{"compound": "hafnium tritelluride (HfTe3)", "space_group": "P2_1/m", "system": "point defect Sn_Hf, 8.33% Sn", "method": "rev-vdW-DF2", "electronic DOS in a window of about ±0.4 eV centered on the Fermi energy [states/eV per atom]": 0.393}
{"compound": "NaCN4H3O", "space_group": "Pmma", "system": "point defect B_C, 1 in 4", "method": "HSE06+D3", "computed max. energy gap near EF [eV]": 2.961, "computed HOMO-LUMO energy gap ΔEHL [eV]": 1.858, "net spin magnetization integrated over the cell [μ_B]": 1, "largest single-site spin moment (m_max) [μ_B]": 0.152}
{"compound": "In2Al2NAs3", "space_group": "P-4m2", "method": "evGW0@r2SCAN", "computed VBM–CBM gap [eV]": 0.42}
{"compound": "In2Si2P3Br3", "system": "point defect Cd_In in a sheet, 25% Cd", "method": "DFT (PBEsol)", "remark": "doubtful", "WF [eV]": 5.74}